Computed values

With r2SCAN+rVV10, we obtain for intermetallic Y₆NiBi₂ (space group P6̄2m) a (ρλ)_max (worst transport axis) of 71.6 ×10⁻¹⁶ Ω m² and a degree of spin polarization of the current of 65 %.

In experiments on RuMo2Se4 (Chevrel phase, R-3), the band gap is 1.3 eV. With HSE06, we obtain for RuMo2Se4 (space group P-1) a theoretical band gap of 0.91 eV.